First-principles data

r²SCAN gives Ag2SiO3 (P212121) a bulk modulus B of 98 GPa.
r2SCAN+rVV10 gives Ba₃Ag₂S₄ (#12) a bulk modulus B of 51 GPa.
r²SCAN predicts that Ba3Ga3Si (Imm2) has a bulk modulus B of 31 GPa.
r2SCAN+rVV10 predicts that wurtsalt ZnZrN2 (P3m1) has a bulk modulus B of 197 GPa.
r²SCAN predicts that Ruddlesden-Popper Sr₃Fe₂O₆ has a bulk modulus B of 120 GPa.
r²SCAN gives Ag3Au2 (P-1) a bulk modulus B of 122 GPa.
r²SCAN predicts that MgTe₂O₅ (#60) has a bulk modulus B of 65 GPa.
r2SCAN+rVV10 predicts that Cu2CdGeTe2S2 (C2) has a bulk modulus B of 66 GPa.